First-principles data

crystal & theory & remark & log10(k_f/s⁻¹) at 200 °C, per site at unit coverages & log10(k_f/s⁻¹) at 300 °C, per site at unit coverages & log10(k_f/s⁻¹) at 400 °C, per site at unit coverages & lg(k_rev/s⁻¹) at 300 °C, site-normalised, unit coverages \\
\hline
conversion of adsorbed Ir(CH2CHCH2)(CO)3 and adsorbed oxygen into adsorbed Ir(CO)3 and adsorbed CH2CH(CH2)O on Ir(211) & harmonic transition-state theory on r2SCAN+rVV10//rev-vdW-DF2 & the same calculation in rev-vdW-DF2 missed its lab check on barriers; the barrier may be far too high, as the path may not begin at the reactant's lowest pose; only an estimate, as no saddle converged; further bonds break past the saddle & -2.8 & 0.1 & 2.2 & -7.9 \\